Simulation summary

Formula & System & Method & Remark & ⁷¹Ga quadrupolar coupling constant C_Q [MHz] \\
\hline
low-density amorphous InGaZnO$_{4}$ (5.53 g/cm³) & Ga atom (bonded to 4 O; to 5 O without the defect; 3.11 Å from the defect) at interstitial H (charge -1; as a hydroxyl; nearest metals Ga at 2.4 Å, Zn at 2.5 Å, Zn at 2.5 Å, Zn at 2.9 Å and Ga at 3.1 Å) & LAK on r2SCAN geometries & such values missed their lab check; a learned potential made the glass; it may ionize in a larger cell; metals trap two of the electrons, and in HSE06 such forms are almost never as stable as charge +1; includes a lasting rearrangement of the glass & 13.0 \\